DFT results

Task: estimate the PBEsol on HSE06 geometries result for osmium at the titanium position in tetragonal SrTiO3 (charge +3, spin 1/2, about C1 symmetry) (remark: some of the distortion may be the host's own).
Answer: combined contribution of all oxygen atoms to the net spin magnetisation 0.43 electrons, combined contribution of all osmium atoms to the net spin magnetisation 0.50 electrons, combined contribution of all strontium atoms to the net spin magnetisation 0.02 electrons and combined contribution of all titanium atoms to the net spin magnetisation 0.05 electrons

Q: What does DD-PBE0 on HSE06 geometries give for Sc on Zr's site next to Ti on Zr's site in monoclinic ZrO2 (P21/c) (charge 0, spin 1/2, about C1 symmetry) (remark: a lower, rearranged state exists)?
A: The combined contribution of all oxygen atoms to the net spin magnetisation is 1.04 electrons, the combined contribution of all scandium atoms to the net spin magnetisation is -0.01 electrons, the combined contribution of all titanium atoms to the net spin magnetisation is 0.00 electrons and the combined contribution of all zirconium atoms to the net spin magnetisation is -0.03 electrons.